Computed values

Calculations on LaAuO<sub>2</sub> [R-3m] (+1.5% (0001) biaxial strain, out-of-plane dimension fixed) with DFT-PBEsol yield a lowest zone-center optical phonon frequency (negative if imaginary) of 80.83 cm⁻¹. Calculations on NaAlSbH [P6<sub>3</sub>mc] (using the NaAlAsH cell parameters) with evGW0@r²SCAN yield a calculated electronic band gap of 2.10 eV. Calculations on B3As2Sb [P3m1] (-0.75% biaxial strain in the (10-10) plane) with DFT (r2SCAN) yield a V/N of 15.0 Å³ per atom. With SevenNet-l3i5+D3(BJ) (machine-learned potential), we obtain for LaSeO<sub>3</sub>Cl [P2<sub>1</sub>/m] a bulk elastic modulus of 32 GPa.